Calculated properties

Within HSE, Ba₂AuSb (P4/mmm) is found to have a DOS near EF (about ±0.4 eV) of 0.281 states/eV per atom, a Hill shear modulus of 18.43 GPa, a Young's modulus (Voigt–Reuss–Hill average) of 46.42 GPa, an elastic modulus C11 of 54.73 GPa, an elastic modulus C12 of 20.45 GPa and an elastic modulus C13 of 19.74 GPa.
TiCoAl₅ (P4/mmm) was studied in GGA-PBEsol, where its volume equals 15.0 A^3/atom.
Within HSE, a Cl-on-B substitution in yttrium hexaboride (Pm3̄m) (site fraction 1/24) is found to have a DOS near EF (about ±0.4 eV) of 0.110 states/eV per atom.
A Re-on-Si substitution in tetragonal silicon(IV) sulfide (I4̄2d) (site fraction 1/8) was studied in GGA-PBEsol, where its cell spin magnetic moment equals 0.998 μ_B, its maximum spin magnetic moment on a single atom equals 0.593 μ_B and its median of the optical transition energies equals 5.315 eV.
Within HISS, CsKPtTe2 (Imm2) is found to have a calculated band-gap energy of 1.96 eV.
LaYCu₂O₂Te₂ (P4mm) was studied in GGA-PBEsol, where its calculated largest eigenvalue gap in the neighborhood of the Fermi level equals 1.209 eV and its calculated E_gap (HOMO-LUMO) equals 1.209 eV.
ZrTiNi2Ge2 (P-4m2) was studied in PBE0, where its Hill shear modulus equals 93.27 GPa, its Young's modulus (Voigt–Reuss–Hill average) equals 233.9 GPa, its ΔE_mix vs. F4̄3m TiNiGe and F4̄3m ZrNiGe equals 22.24 meV per atom, its isotropic Poisson ratio (VRH) equals 0.254, its polycrystalline longitudinal elastic wave velocity vl equals 6.311 km s⁻¹ and its polycrystalline shear wave velocity equals 3.625 km s⁻¹.
the PdCuAl₂(110) surface (Fm3̄m) (thickness t = 12.7 Å) was studied in HSE (remark: doubtful: it includes the strain energy of another functional's geometry), where its E_surf equals 1.19 J/m2.
Within WC, a thin (010)-oriented layer of sodium metagallate (thickness ~7 Å, Ag replacing the outermost Na atoms) is found to have a conduction band minimum below the vacuum level of 4.88 eV.
the dititanium carbide(100) surface (Pnma) (thickness t = 14.9 Å) was studied in GGA-PBEsol, where its work function equals 2.78 eV.
the Mg₄PdAl(100) surface (I422) (thickness t = 16.8 Å) was studied in EAM (force field), where its E_surf equals 0.63 J/m2.
Pb substituting for In in Ca2PdIn (P4/mmm) (1 in 8) was studied in r²SCAN, where its substitutional energy equals -0.23 eV.